First-principles data

a shorted capacitor of wurtzite Al0.67Sc0.33N (0001) on Pt(111) and under W-ended WN(0001), 8 cation planes thick, ordered alloy with zigzag chains of the rarer cation, fcc Pt and NiAs-type WN strained to fit the film, abrupt single-domain model | r²SCAN+rVV10 (remark: not checked against measurements) | lower principal strain of the bottom electrode to fit the film (positive if tensile) 1.3 % | higher principal strain of the bottom electrode to fit the film (positive if tensile) 1.8 % | lower principal strain of the top electrode to fit the film (positive if tensile) -0.3 % | higher principal strain of the top electrode to fit the film (positive if tensile) 0.2 %